Calculated properties

Crystal, Space group, System, Theory, Remark, Tunnelling current at a reverse bias of 0.3 V [log₁₀ of A/cm²]
BiSb3S6, P21/m, "plane: (-1 0 2), donors: 5, acceptors: 5, bias: 0.3", "Kwant, on bands from HSE06 with spin-orbit coupling", or less, -6